| Formula | Symmetry | Theory | Rigidity modulus [GPa] | Young modulus [GPa] | Poisson's ratio σ | Volumetric mass density [g/cm3] | Bulk modulus B [GPa] | A^U | observed |
|---|---|---|---|---|---|---|---|---|---|
| Pt$_2$CuSn$_4$ | R$\bar{3}$m | r2SCAN | 34.2 | 92.6 | 0.35 | 10.5 | 104 | 0.30 | - |
| RbPrHP$_3$O$_{10}$ | P$\bar{1}$ | r2SCAN | 23.1 | 57.7 | 0.25 | 3.57 | 33.7 | 1.2 | - |
| MgV$_2$O$_2$F$_6$ | P1 | r2SCAN+U | 26.2 | 63.6 | 0.21 | 3.01 | 35.9 | 0.99 | - |
| VFeNiIr | Pmmm | r2SCAN | 123 | 312 | 0.26 | 12 | 220 | 0.85 | - |
| CaHfAs2 | R-3m | r2SCAN | 54.7 | 133 | 0.22 | 6.72 | 78.5 | 0.54 | - |
| copper(II) tantalate (CuTa$_2$O$_6$) | P$\bar{1}$ | r2SCAN | 58.2 | 149 | 0.28 | 7.75 | 96.2 | 1.5 | - |
| SnPTe$_3$ | Pc | r2SCAN+rVV10 | 11.8 | 29.8 | 0.26 | 5.62 | 20.5 | 0.64 | SnPTe3 (phase not stated): density 6.18 g/cm³ |
| Ni4AuAl5 | P4/mmm | r2SCAN | 69.2 | 183 | 0.32 | 7.47 | 169 | 1.2 | - |
| CuMoC$_2$O$_4$NH$_5$ | P$\bar{1}$ | r2SCAN | 13.8 | 36.0 | 0.31 | 2.90 | 23.1 | 3.7 | - |
| Ti5TaRu6 | Immm | r2SCAN | 120 | 309 | 0.28 | 9.71 | 238 | 0.33 | - |
| Sr$_2$SnS$_3$F$_2$ | Pnma | r2SCAN | 28.9 | 72.7 | 0.26 | 4.22 | 49.7 | 0.17 | - |
| LaMg$_2$Au$_2$Ge$_2$ | R$\bar{3}$m | r2SCAN | 39.4 | 102 | 0.30 | 8.50 | 81.5 | 3.6 | - |